Simulation summary

## La6BiSb3Te2 (space group P-1, no. 2), yttrium dopant on a lanthanum site (next to 1 Bi, 3 Sb and 2 Te), on 1 of 18 sublattice sites
PBEsol results
energy of substitution: 0.31 eV

## HfPdCuIn (space group F-43m), Ni substituting for Pd, 1 in 8
PBEsol results
energy of substitution: 0.53 eV